Computed values

At the transition-state theory on RPBE with PBEsol's prefactor level, an individual In adatom at the Pd(111) B-step with triangular microfacets (remark: the same calculation in r2SCAN+rVV10 missed its lab check on barriers; the slab's magnetism may be an artefact; the prefactor is assumed, and may be tenfold off) shows an interlayer mass-transport rate per path, exchange mechanism, downward, at 25 °C of 3.3e+06 s⁻¹, an interlayer mass-transport rate per path, exchange mechanism, downward, at 100 °C of 4.5e+07 s⁻¹, an interlayer mass-transport rate per path, exchange mechanism, downward, at 250 °C of 8.7e+08 s⁻¹ and an interlayer mass-transport rate per path, exchange mechanism, downward, at 400 °C of 4.5e+09 s⁻¹.

At the r2SCAN on PBEsol geometries level, Bi on Nb's site at the 1/2⟨111⟩ screw dislocation in columbium (Im-3m) (Burgers vector 1/2⟨111⟩, line along ⟨111⟩, one defect per 8.5 Å of line) (remark: this method missed its lab check in other metals; only the best place tried, as it's hardly bound or is repelled) shows a dislocation binding energy Eb (Eb > 0 means attraction) of -0.11 eV.